With rev-vdW-DF2//r2SCAN+rVV10, we obtain for the reaction [C2H3O2]* + HfCp(NMe2)3 → NMe2* + [C2H3O2]Hf(C5H5)(NMe2)2 (HfCp(NMe2)3 = (cyclopentadienyl)tris(dimethylamido)hafnium) at a full inhibitor layer of acetic acid (bound by AcOH + OH* → C2H3O2* + H2O; 3.4 per nm²) on amorphous SiO2 with 4.1 OH/nm² (slab cell with a surface area of 1.45 nm²) (remark: not checked against measurements; one patch of a glass that a learned potential made; the separated products may be too high; the slab has a lower form) a reaction energy (from the separated reactants to the separated products) of -0.39 eV.
With LAK on r2SCAN geometries, we obtain for an In atom (bonded to 7 O; to 6 O without the defect; 2.63 Å from the defect) at interstitial H (charge -1; as a hydroxyl; nearest metals Zn at 2.4 Å, Zn at 2.5 Å, Zn at 2.5 Å, Zn at 2.5 Å and Zn at 2.6 Å) in amorphous In-Zn oxide (In:Zn = 1:5) (remark: such values missed their lab check, which had only other elements; a learned potential made the glass; it may ionize in a larger cell; metals trap two of the electrons, and in HSE06 such forms are almost never as stable as charge +1; the sign means little, as η is near 1) a quadrupole coupling C_Q of ¹¹⁵In of -118 MHz.
With LDA on r2SCAN+rVV10 geometries, we obtain for a freestanding (101)-oriented rutile GeO2 (P42/mnm) film 6 cation layers thick ((2×1) cell, 1 H2O(ads)/46 Å² on each side) (remark: not checked against measurements; sensitive to the arrangement of H) a magnitude of the difference between its faces' vacuum levels of 0.00 eV.
With HSE, we obtain for Sb_ad on free-standing ML 2H-MoSe2 (remark: such sites, shapes and spins missed their lab check) a net spin moment (charge +1) of 2 μB, a distance from the Sb atom to its nearest neighbour, Se (charge +1) of 2.60 Å, a height of the Sb atom above the sheet's outer atomic plane (charge +1) of 2.52 Å, a Bader charge of the Sb atom (charge +1) of 0.54 e, a net spin moment (charge 0) of 3 μB and a distance from the Sb atom to its nearest neighbour, Se (charge 0) of 3.90 Å.
With HSE06 at r2SCAN's lattice, we obtain for C_{Si}–F_{C} in 4H-silicon carbide (4H polytype, charge +3, Cs symmetry, local vibrational mode: the 2nd highest of 2) (remark: may lie within the host's longitudinal optical band) a harmonic wavenumber of 1040 cm-1.
With r2SCAN + defect scattering theory, we obtain for N_{i} in tantalum trialuminide (I4/mmm, No. 139) (Al3Ti-type structure) (remark: not checked against measurements; only the initial slope, as a whole at.% may add far less; spin-orbit coupling would change it) a residual resistivity in the dilute limit (averaged over directions) of 46.1 μΩ cm per at.%, a residual resistivity in the dilute limit (along a) of 17.5 μΩ cm per at.% and a residual resistivity in the dilute limit (along c) of 103 μΩ cm per at.%.
With PBEsol on HSE06 geometries, we obtain for Al_{Si} in sinoite (disilicon dinitride oxide) (charge +1, spin 1, about C1 symmetry, nucleus: Si with 1 O at 1.61 Å and 3 N at 1.70 to 1.76 Å, 1.76 Å from the atom with the most spin) a net spin on the atom (in its Voronoi cell) of -0.002 electrons.
Calculations on a wurtzite Al0.67Sc0.33N(0001) film sandwiched between two Al(111) electrodes under short-circuit boundary conditions (8 cation planes thick, ordered alloy with zigzag chains of the rarer cation, fcc Al strained to fit the film, abrupt single-domain model, with 1 N removed and 1 O added for each outermost cation at its top interface, polarized away from the top interface) with TASK on r2SCAN+rVV10 geometries (remark: not checked against measurements; an electrode reconstructed in the reference capacitor) yield a shift of the top interface's electron barrier from the stoichiometric interface's of -0.31 eV.
With r2SCAN+rVV10//rev-vdW-DF2, we obtain for Si-terminated NiSi2(111) with additional Si adatoms on top (lateral cell area: 1.15 nm²) (remark: not checked against measurements; at best metastable in rev-vdW-DF2) a mean formation energy per adsorbate (16.5 per nm², against SiH4(g) and H2(g)) of 0.16 eV.
Calculations on gaseous CoH2F (name: fluorodihydridocobalt) with r2SCAN-D4//ωB97X-D3(BJ) (remark: not checked against measurements; a ground state's spin is unsure; a species has a lower, rearranged form; a structure keeps a stray imaginary mode) yield an adiabatic electron affinity of 2.87 eV.
With B2GP-PLYP-D3(BJ)//ωB97X-D3(BJ), we obtain for the gas-phase dissociative ionization e⁻ + AlMeI → AlMe⁺ + I + 2 e⁻ (remark: not checked against measurements) a thermochemical threshold energy at 0 K of 9.89 eV.
With PBE0-D3(BJ)//ωB97X-D3(BJ), we obtain for gas-phase ZrF4⁺ production via e⁻ + ZrF4(C2H4) → ZrF4⁺ + C2H4 + 2e⁻ (remark: not checked against measurements) a thermochemical threshold energy at 0 K of 13.95 eV.
With ωB97M-V/SMD//B3LYP-D4, we obtain for the second transition state in the aqueous cleavage of the Si-O bond of Si(OH)-O at a corner of the cube Si8O12, whose other corners bear H (a cluster model of SiO2) by water (3 further explicit waters, in pure water, associative path; at this point: Si-O breaks and 4 H transfers) a Si-O Wiberg bond order (bond to the leaving group) of 0.35, an intrinsic atomic orbital charge on the central Si of 1.88 e and an intrinsic atomic orbital charge on the leaving O of -0.95 e.
Calculations on fluorine incorporated in place of oxygen in a low-density amorphous InGaZnO4 network (mass density 5.53 g/cm³) (EF at CBM, vs. ½F2 and ½O2, original O-site coordination: 1 Ga (1.87 Å) + 3 In (2.11, 2.24, 2.42 Å)) with r²SCAN (remark: a learned potential made the glass; not checked against measurements; one site in one model; includes a lasting rearrangement of the glass) yield a formation energy (charge +1) of -1.02 eV and a formation energy (charge -1) of 1.22 eV.
With RPBE//rev-vdW-DF2, we obtain for dissociation of adsorbed AlClF2 into AlClF* and F* on Al-terminated Al3Ti(110) an activation barrier from the adsorbed reactant of 0.59 eV and an energy of the transition state relative to the gas-phase reactant of -0.93 eV.
Calculations on Zn on Ga's site in wurtzite GaN (P63mc) with DD-RSH-CAM (remark: this method missed its lab check on levels) yield a zero phonon line (electron capture at charge 0) of 2.96 eV, a relaxation energy (electron capture at charge 0) of 0.63 eV, a mean phonon energy (electron capture at charge 0) of 53 meV, a lower bound on the Huang Rhys factor (electron capture at charge 0) of 11.8, a classical barrier to nonradiative capture (electron capture at charge 0) of 2.14 eV and an emission peak if radiative (electron capture at charge 0) of 2.33 eV.
With RPBE-D3//r2SCAN+rVV10, we obtain for HF adsorbed at the fluorinated (10-10) face of wurtzite ZnO, 11.9 F per square nanometre (coverage 0.75 per nm², reacted: split into F (on Zn) and H (on O), 1 F-H bond opened) (remark: not checked against measurements; the surface is metastable, as it has a lower form; other products may be lower) a reactive adsorption energy from the gas (negative if exothermic) of -0.74 eV.
Calculations on gaseous Te(SMe)2 (name: bis(methanethiolato)tellurium) with ωB97M-V//ωB97X-D3(BJ) yield a Te 5p share of the orbital emptied by vertical ionization of 77 %, a S 3p share of the orbital emptied by vertical ionization of 15 % and a root-mean-square radius of the orbital emptied by vertical ionization of 1.9 Å.
Calculations on (Ga, Lu)-codoped w-AlN with Ga on 4.17% and Lu on 4.17% of cation sites (fully relaxed, single Al44Ga2Lu2N48 SQS, single domain) with HSE (remark: not checked against measurements) yield a piezoelectric constant e33 of 1.56 C/m², a piezoelectric constant e31 of -0.61 C/m², a piezoelectric constant e15 of -0.33 C/m² and a piezoelectric constant e31,f of a clamped film of -1.11 C/m².
With r2SCAN+rVV10, we obtain for a substrate-free HfO2 film 8 cation layers thick, cut parallel to the (011) plane of the monoclinic P21/c crystal (H2O adsorbed on both faces, 5 per 37 Å² on each) (remark: not checked against measurements) a surface stress along the cell's 5.09 Å edge (positive if tensile) of 0.25 N/m, a surface stress perpendicular to the cell's 5.09 Å edge (positive if tensile) of -0.01 N/m and a magnitude of the shear surface stress along the cell's 5.09 Å edge of 0.13 N/m.
Calculations on a free pair of neutral potassium and calcium atoms (lowest-lying state found, measured from the free-atom dissociation limit) with scalar-relativistic CCSD(T) (remark: not checked against measurements) yield an interaction energy (0.5 Å apart) of 866.1 eV, an interaction energy (0.6 Å apart) of 529.9 eV, an interaction energy (0.7 Å apart) of 341.1 eV, an interaction energy (0.8 Å apart) of 216.1 eV, an interaction energy (0.9 Å apart) of 139.4 eV and an interaction energy (1 Å apart) of 95.66 eV.
With r2SCAN+rVV10, we obtain for antipolar orthorhombic (Pbca) ZrO2 with Dy on 6.25% of the cation sites and compensating vacancies on 1.56% of the O sites (stress-free, one quasi-random Zr30Dy2O63 cell) (remark: not checked against measurements) an energy relative to the polar Pca21 phase of -8.8 meV per formula unit.
Calculations on dissociative electron attachment to gas-phase IrCl3(NH2) forming NH2⁻ and IrCl3 with r2SCAN-D4//ωB97X-D3(BJ) (remark: not checked against measurements) yield a thermochemical threshold energy at 0 K of 2.14 eV.
Calculations on antipolar orthorhombic (Pbca) ZrO2 with Zn on 3.12% of the cation sites and compensating vacancies on 1.56% of the O sites (stress-free, one quasi-random Zr31ZnO63 cell) with r²SCAN (remark: not checked against measurements) yield an energy relative to the polar Pca21 phase of -5.3 meV per formula unit.